First-principles data

HSE06+D3 gives CTe2 [Cmce] an enthalpy of formation of 1.29 eV atom⁻¹.
r2SCAN+rVV10 gives SnIn3CdP5 [C222_1] an elastic shear modulus of 33 GPa and a Young's modulus of 85 GPa.